First-principles data

compound	symmetry	method	result
monoclinic LiV3O8	P21/m, monoclinic	GW (G0W0 from r2SCAN)	calculated band gap 3.02 eV
monoclinic AlAs3S5Cl4	P21/m, monoclinic	r2SCAN+rVV10	field gradient Vzz (Al) -0.49 ×10²¹ V/m²; field gradient's asymmetry (Al) 0.32; quadrupole coupling size (Al) 1.74 MHz; highest NQR line (Al) 0.511 MHz
Ca2Mn2Si2C	I4/mmm	r2SCAN+rVV10	field gradient Vzz (Ca) -1.41 ×10²¹ V/m²; field gradient's asymmetry (Ca) 0.00; quadrupole coupling size (Ca) 1.39 MHz; highest NQR line (Ca) 0.297 MHz; field gradient Vzz (Mn) -6.51 ×10²¹ V/m²; field gradient's asymmetry (Mn) 0.29
orthorhombic Pd8Cu2S	Immm, orthorhombic	r²SCAN	mean Bader basin volume (Pd) 15.6 Å³; mean Bader basin volume (Cu) 11.4 Å³; mean Bader basin volume (S) 12.8 Å³
orthorhombic LaSn	Cmmm, orthorhombic	r²SCAN	resistivity times mean free path along worst axis 25.3 ×10⁻¹⁶ Ω m²
monoclinic K2TlMoF6	P21/c, monoclinic	r2SCAN+U	energy of formation -2.76 eV per atom
monoclinic BaRh4S8	C2/m, monoclinic	r2SCAN shifted to the HSE06 gap	refractive index at 589 nm (at 57° from a) 4.53; refractive index at 589 nm (along b) 4.59; refractive index at 589 nm (at 18° from c) 4.72
monoclinic MgPd3B	Cm, monoclinic	r²SCAN	field gradient Vzz (B) 0.54 ×10²¹ V/m²; field gradient's asymmetry (B) 0.08; quadrupole coupling size (B) 0.530 MHz; highest NQR line (B) 0.265 MHz